Simulation summary

HfSiC2 (R3m) was studied in PET-OMAD-S+D3(BJ) (machine-learned potential), where its ΔH_f equals 0.00 eV/atom. NiCuAl6 (P-6m2) was studied in PBEsol (remark: doubtful: it includes the strain energy of another functional's geometry), where its ΔH_f equals -0.09 eV/atom. SrAu5 (P6/mmm) was studied in vdW-DF-cx (remark: doubtful: it includes the strain energy of another functional's geometry), where its ΔH_f equals -0.43 eV/atom. Al2B2N3Sb (P3m1) was studied in LDA (remark: doubtful: it includes the strain energy of another functional's geometry), where its ΔH_f equals -0.76 eV/atom. Within PBEsol, TaTiN2 (Amm2) is found to have a ΔH_f of -1.47 eV/atom. ScInGa2N4 (R3m) was studied in PBE, where its ΔH_f equals -0.35 eV/atom. Within MACE-MPA-0 (machine-learned potential), K2TiCl6 (potassium hexachlorotitanate) (P21/c) is found to have a ΔH_f of -1.92 eV/atom. Experiment gives K2TiCl6 (Fm-3m) a formation enthalpy of -1747 kJ/mol. Na2Se3 (sodium triselenide) (Cmc21) was studied in PET-OMat-S (machine-learned potential), where its ΔH_f equals -0.66 eV/atom. MgPtTiO4 (Imma) was studied in optB88-vdW (remark: doubtful: it includes the strain energy of another functional's geometry), where its ΔH_f equals -2.26 eV/atom. Within MACE-MPA-0+D3(BJ) (machine-learned potential), SnO2 (tin dioxide) (P6422) is found to have a ΔH_f of -1.44 eV/atom. When SnO2 (tetragonal, P42/mnm) is measured, the formation enthalpy is -577.63 kJ/mol (298 K). GaB3N2Sb2 (P3m1) was studied in PET-OMAD-S (machine-learned potential), where its ΔH_f equals 0.38 eV/atom. Within SevenNet-0 (machine-learned potential), ordered ZnSn0.5Si0.5O3 (P21/c) is found to have a ΔH_f of -1.76 eV/atom. Within PBE, Ca2HfZrO6 (P4/mmm) (remark: doubtful: it includes the strain energy of another functional's geometry) is found to have a ΔH_f of -3.20 eV/atom. SC16 copper(I) bromide was studied in MS2, where its ΔH_f equals -0.14 eV/atom. When CuBr (F-43m) is measured, the formation enthalpy is -104.6 kJ/mol (298 K). TiNiSi4 (P2/c) was studied in MACE-MPA-0 (machine-learned potential), where its ΔH_f equals -0.31 eV/atom. ordered ZnS0.8Se0.2 (R3m) was studied in LDA (remark: doubtful: it includes the strain energy of another functional's geometry), where its ΔH_f equals -0.84 eV/atom.